Computed values

When the band of the O-H stretch of OH bonded to two Hf (one mode per cell) at the reacting site after the step OH* + CF3COOH → O2CCF3* + H2O on hydroxylated monoclinic HfO₂(-111) slab carrying 2.3 bridging and 2.3 terminal OH groups per square nanometer (computational cell 1.3 nm² in area) is calculated with rev-vdW-DF2 (remark: not checked against measurements; the product may have lower forms), the out-of-plane IR intensity per cell is 22 km/mol.

When the band of the O-H stretch of hydrogen-bonded OH bonded to Si (the higher in wavenumber of 2 such; one mode per cell) at the reacting site after the step O-SiH2I* + H2O → O-SiH2(OH)* + HI (earlier: SiH2I2 binds at O-H and loses I as HI) on α-cristobalite SiO₂(101) with a single-silanol density of 4.9 nm⁻² (computational cell 1.6 nm² in area) is calculated with r2SCAN+rVV10 (remark: not checked against measurements; the product may have lower forms), the out-of-plane IR intensity per cell is 100 km/mol.

We ran PBEsol on the band of the twist of SiH2 bonded to C and Ge (mixed with the rock of CH3 bonded to Si; one mode per cell) at the reacting site after the step SiH3CH3(g) → SiH2CH3* + H* (at the two atoms of one dimer (bare Ge and bare Ge)) on otherwise H-terminated Si(001)-2×1 (computational cell 2.4 nm² in area) (remark: not checked against measurements; the product may have lower forms; rough, from few k-points) and found that its IR intensity per cell summed over both in-plane directions is 2.4 km/mol.

When the band of the rock of CH3 bonded to C (mixed with the C-C stretch of CH2 bonded to C and Si; skeletal bend at Si bonded to C, two Cl and N; the higher in wavenumber of 2 such; one mode per cell) at the reacting site after the step N-H* + Si(nPr)Cl3 → N-Si(nPr)Cl2* + HCl on β-Si₃N₄(0001) functionalized with NH₂ at 6.0/nm² and NH at 6.0/nm² (computational cell 1.5 nm² in area) is calculated with PBEsol (remark: not checked against measurements; the product may have lower forms), the out-of-plane IR intensity per cell is 0.2 km/mol.